Computed values

| Formula | Case | Theory | Remark | Result |
|---|---|---|---|---|
| an adlayer of HCOO on Mo(111) | 1.2 nm² cell | r2SCAN+rVV10//rev-vdW-DF2 | - | E_f/adsorbate (mean) at 0.8 per nm², gas references H2O, CH4 and H2 -0.23 eV; E_f/adsorbate (mean) at 2.5 per nm², gas references H2O, CH4 and H2 -0.30 eV; E_f/adsorbate (mean) at 5.0 per nm², gas references H2O, CH4 and H2 -0.30 eV; E_f/adsorbate (mean) at 5.8 per nm², gas references H2O, CH4 and H2 -0.26 eV; E_f/adsorbate (mean) at 7.5 per nm², gas references H2O, CH4 and H2 0.09 eV; E_f/adsorbate (mean) at 8.3 per nm², gas references H2O, CH4 and H2 0.36 eV |
| Pt/PtSi(011), Si-terminated, axes b < a < c | 1.58 nm² cell | r2SCAN+rVV10//rev-vdW-DF2 | not checked against measurements; the surface itself rearranges; at best metastable in rev-vdW-DF2; lies above a mixture of thinner and denser layers in rev-vdW-DF2 | average formation energy per adsorbate at a coverage of 5.1 nm⁻², relative to bulk Pt 0.16 eV |
| adlayer of RhCp on Rh(111) | 1.57 nm² cell | RPBE//rev-vdW-DF2 | not checked against measurements | integral formation energy per adsorbate at 0.6 nm⁻², Rh(s)/CH4(g)/H2(g) references 6.17 eV; integral formation energy per adsorbate at 1.9 nm⁻², Rh(s)/CH4(g)/H2(g) references 6.47 eV; integral formation energy per adsorbate at 2.5 nm⁻², Rh(s)/CH4(g)/H2(g) references 6.47 eV; integral formation energy per adsorbate at 3.2 nm⁻², Rh(s)/CH4(g)/H2(g) references 6.62 eV; integral formation energy per adsorbate at 3.8 nm⁻², Rh(s)/CH4(g)/H2(g) references 6.87 eV; integral formation energy per adsorbate at 4.5 nm⁻², Rh(s)/CH4(g)/H2(g) references 7.01 eV |
| CN adlayer on the Mo/Si-terminated (110) surface of tetragonal MoSi2 | 1.25 nm² cell | optB88-vdW//rev-vdW-DF2 | not checked against measurements; at best metastable in rev-vdW-DF2 | E_f/adsorbate (mean) at 8.0 per nm², gas references CH4, NH3 and H2 2.57 eV |
| an adlayer of Me-amd on Ru(0001) | 1.59 nm² cell, Me-amd: N,N'-dimethylacetamidinate | RPBE//rev-vdW-DF2 | not checked against measurements; a forced packing, past saturation | E_f/adsorbate (mean) at 4.4 per nm², gas references CH4, NH3 and H2 6.56 eV |
| adlayer of CoCp on Si-terminated CoSi2(111) | 1.49 nm² cell | rev-vdW-DF2 | not checked against measurements | integral formation energy per adsorbate at 4.7 nm⁻², Co(s)/CH4(g)/H2(g) references 5.57 eV |
| H adlayer on the mixed Al/Co-terminated CoAl(110) surface | 0.91 nm² cell | RPBE//rev-vdW-DF2 | not checked against measurements | mean formation energy per adsorbate at 1.1 per nm², against H2(g) -0.60 eV; mean formation energy per adsorbate at 4.4 per nm², against H2(g) -0.59 eV; mean formation energy per adsorbate at 6.6 per nm², against H2(g) -0.57 eV; mean formation energy per adsorbate at 8.8 per nm², against H2(g) -0.55 eV; mean formation energy per adsorbate at 13.2 per nm², against H2(g) -0.40 eV; mean formation energy per adsorbate at 15.4 per nm², against H2(g) -0.34 eV |
| Ti adatom layer on TiN(100) terminated by both N and Ti atoms | 1.07 nm² cell | r2SCAN+rVV10//rev-vdW-DF2 | not checked against measurements | average formation energy per adsorbate at a coverage of 0.9 nm⁻², relative to bulk Ti 2.34 eV |
| CHC* adlayer on C49-TiSi2(021) (Si termination, a < c < b) | 1.36 nm² cell | RPBE//rev-vdW-DF2 | not checked against measurements | mean energy of formation per adsorbate from CH4(g) and H2(g) at 0.7 per nm² 3.30 eV; mean energy of formation per adsorbate from CH4(g) and H2(g) at 3.7 per nm² 3.38 eV |
| an adlayer of acac on Al-terminated θ-CuAl2(001) | 1.46 nm² cell, acac: acetylacetonate | r2SCAN+rVV10//rev-vdW-DF2 | not checked against measurements; the surface itself rearranges; a forced packing, past saturation | E_f/adsorbate (mean) at 4.8 per nm², gas references CH4, H2O and H2 4.47 eV |
| adlayer of hfac on Ir(111) | 1.61 nm² cell, hfac: hexafluoroacetylacetonate | RPBE//rev-vdW-DF2 | not checked against measurements | integral formation energy per adsorbate at 0.6 nm⁻² coverage, vs. H2O(g), CH4(g), HF(g) and H2(g) 12.16 eV; integral formation energy per adsorbate at 1.9 nm⁻² coverage, vs. H2O(g), CH4(g), HF(g) and H2(g) 11.94 eV; integral formation energy per adsorbate at 2.5 nm⁻² coverage, vs. H2O(g), CH4(g), HF(g) and H2(g) 12.26 eV; integral formation energy per adsorbate at 3.1 nm⁻² coverage, vs. H2O(g), CH4(g), HF(g) and H2(g) 12.91 eV |
| (CH3)3CN adlayer on the Mo/N-terminated β-Mo2N(001) surface | 1.62 nm² cell | rev-vdW-DF2 | not checked against measurements; a forced packing, past saturation | E_f/adsorbate (mean) at 4.3 per nm², gas references CH4, NH3 and H2 2.33 eV |
| an adlayer of BH on Co(0001) | 0.85 nm² cell | RPBE//rev-vdW-DF2 | not checked against measurements | mean energy of formation per adsorbate from BH3(g) and H2(g) at 1.2 per nm² -0.86 eV; mean energy of formation per adsorbate from BH3(g) and H2(g) at 4.7 per nm² -1.17 eV; mean energy of formation per adsorbate from BH3(g) and H2(g) at 7.1 per nm² -1.18 eV; mean energy of formation per adsorbate from BH3(g) and H2(g) at 11.8 per nm² -1.06 eV; mean energy of formation per adsorbate from BH3(g) and H2(g) at 14.1 per nm² -1.06 eV; mean energy of formation per adsorbate from BH3(g) and H2(g) at 18.8 per nm² -0.99 eV |
| NH2 adsorbed on Al/Sc-terminated Al3Sc(111) | 1.16 nm² cell | rev-vdW-DF2 | not checked against measurements | mean energy of formation per adsorbate from NH3(g) and H2(g) at 0.9 per nm² -1.03 eV; mean energy of formation per adsorbate from NH3(g) and H2(g) at 3.4 per nm² -1.03 eV; mean energy of formation per adsorbate from NH3(g) and H2(g) at 5.2 per nm² -0.95 eV; mean energy of formation per adsorbate from NH3(g) and H2(g) at 6.9 per nm² -0.91 eV; mean energy of formation per adsorbate from NH3(g) and H2(g) at 8.6 per nm² -0.88 eV; mean energy of formation per adsorbate from NH3(g) and H2(g) at 10.3 per nm² -0.86 eV |
| an adlayer of atomic C on Si-terminated Mo3Si(110) | 1.35 nm² cell | r2SCAN+rVV10//rev-vdW-DF2 | not checked against measurements; lies above a mixture of thinner and denser layers in rev-vdW-DF2 | mean energy of formation per adsorbate from CH4(g) and H2(g) at 3.0 per nm² 2.69 eV |
| surface-bound BH on the (111) facet of copper | 0.9 nm² cell | optB88-vdW//rev-vdW-DF2 | lies above a mixture of thinner and denser layers in rev-vdW-DF2 | mean energy of formation per adsorbate from BH3(g) and H2(g) at 4.4 per nm² -0.90 eV; mean energy of formation per adsorbate from BH3(g) and H2(g) at 8.9 per nm² -0.90 eV; mean energy of formation per adsorbate from BH3(g) and H2(g) at 13.3 per nm² -0.86 eV |
| layer of adsorbed CH3O on silicon-terminated NbSi2 (10-12) | 1.53 nm² cell | r2SCAN+rVV10//rev-vdW-DF2 | not checked against measurements | E_f/adsorbate (mean) at 0.7 per nm², gas references CH4, H2O and H2 -0.29 eV; E_f/adsorbate (mean) at 2.6 per nm², gas references CH4, H2O and H2 -0.20 eV; E_f/adsorbate (mean) at 3.9 per nm², gas references CH4, H2O and H2 -0.13 eV |
| Cl adlayer on the Si-terminated TaSi2(10-12) surface | 1.53 nm² cell | RPBE//rev-vdW-DF2 | not checked against measurements; the surface itself rearranges; at best metastable in rev-vdW-DF2; may be far too high, as forms that rebuild the surface were set aside | mean formation energy per adsorbate at 12.4 per nm², against Cl2(g) -1.09 eV |
| an adlayer of atomic Cl on Si-terminated tetragonal WSi2(112) | 1.24 nm² cell | optB88-vdW//rev-vdW-DF2 | not checked against measurements; the surface itself rearranges; lies above a mixture of thinner and denser layers in rev-vdW-DF2; may be far too high, as forms that rebuild the surface were set aside | mean formation energy per adsorbate at 11.3 per nm², against Cl2(g) -1.65 eV |
| an adlayer of SiF on W(110) | 1.14 nm² cell | rev-vdW-DF2 | a forced packing, past saturation | E_f/adsorbate (mean) at 14.1 per nm², gas references HF, SiH4 and H2 -1.95 eV |
| overlayer of fluorine adatoms on the ZrSi2(021) slab terminated by Si (bulk axes c < a < b) | 0.92 nm² cell | optB88-vdW//rev-vdW-DF2 | not checked against measurements | mean formation energy per adsorbate at 1.1 per nm², against F2(g) -4.23 eV |
| adlayer of Cp on Si-terminated TiSi(210) (axes b < c < a) | 0.97 nm² cell | RPBE//rev-vdW-DF2 | not checked against measurements; the surface itself rearranges | mean energy of formation per adsorbate from CH4(g) and H2(g) at 2.1 per nm² 6.28 eV; mean energy of formation per adsorbate from CH4(g) and H2(g) at 3.1 per nm² 6.67 eV; mean energy of formation per adsorbate from CH4(g) and H2(g) at 4.1 per nm² 6.93 eV |
| an adlayer of atomic Si on Si-terminated NiSi2(111) | 1.15 nm² cell | rev-vdW-DF2 | not checked against measurements | mean energy of formation per adsorbate from SiH4(g) and H2(g) at 0.9 per nm² -0.13 eV; mean energy of formation per adsorbate from SiH4(g) and H2(g) at 2.6 per nm² -0.08 eV; mean energy of formation per adsorbate from SiH4(g) and H2(g) at 7.8 per nm² -0.07 eV; mean energy of formation per adsorbate from SiH4(g) and H2(g) at 15.6 per nm² -0.08 eV |
| an adlayer of CH on Ni-terminated δ-Ni2Si(100) (axes b < a < c) | 1.05 nm² cell | rev-vdW-DF2 | not checked against measurements; the surface itself rearranges; at best metastable in rev-vdW-DF2 | mean energy of formation per adsorbate from CH4(g) and H2(g) at 9.6 per nm² 2.06 eV |
| CN adsorbed on Al/Rh-terminated RhAl(110) | 1.01 nm² cell | r2SCAN+rVV10//rev-vdW-DF2 | not checked against measurements; may be far too high, as forms that rebuild the surface were set aside | E_f/adsorbate (mean) at 11.9 per nm², gas references CH4, NH3 and H2 3.45 eV; E_f/adsorbate (mean) at 13.8 per nm², gas references CH4, NH3 and H2 3.94 eV |
| an adlayer of TiCp on Al-terminated γ-TiAl(110) | 1.37 nm² cell | RPBE//rev-vdW-DF2 | not checked against measurements; at best metastable in rev-vdW-DF2 | integral formation energy per adsorbate at 5.1 nm⁻², Ti(s)/CH4(g)/H2(g) references 6.61 eV |
| N adlayer on the Si-terminated Mo5Si3(110) surface | 1.01 nm² cell | r2SCAN+rVV10//rev-vdW-DF2 | not checked against measurements; the surface itself rearranges | mean formation energy per adsorbate at 14.9 per nm², against N2(g) -0.89 eV; mean formation energy per adsorbate at 17.9 per nm², against N2(g) -0.78 eV |
| H adlayer on CsCl-type RuSi (110) with a mixed Ru–Si termination | 0.97 nm² cell | rev-vdW-DF2 | not checked against measurements | mean formation energy per adsorbate at 14.4 per nm², against H2(g) -0.16 eV; mean formation energy per adsorbate at 16.5 per nm², against H2(g) -0.14 eV |
| layer of adsorbed NH2 on the Si-terminated IrSi(011) slab (axes labelled so that b < a < c) | 1.57 nm² cell | r2SCAN+rVV10//rev-vdW-DF2 | not checked against measurements; the surface itself rearranges; at best metastable in rev-vdW-DF2 | mean energy of formation per adsorbate from NH3(g) and H2(g) at 15.3 per nm² 0.21 eV |
| an adlayer of NH on Al/Ir-terminated IrAl(110) | 1.02 nm² cell | r2SCAN+rVV10//rev-vdW-DF2 | not checked against measurements | mean energy of formation per adsorbate from NH3(g) and H2(g) at 1.0 per nm² -0.13 eV; mean energy of formation per adsorbate from NH3(g) and H2(g) at 3.9 per nm² -0.15 eV; mean energy of formation per adsorbate from NH3(g) and H2(g) at 5.9 per nm² -0.19 eV; mean energy of formation per adsorbate from NH3(g) and H2(g) at 7.8 per nm² -0.16 eV |
| an adlayer of atomic Sc on Sc/Si-terminated ScSi(010) (axes c < a < b) | 1.16 nm² cell | optB88-vdW//rev-vdW-DF2 | not checked against measurements; at best metastable in rev-vdW-DF2; the program warned about an electronic state | average formation energy per adsorbate at a coverage of 12.0 nm⁻², relative to bulk Sc 0.23 eV |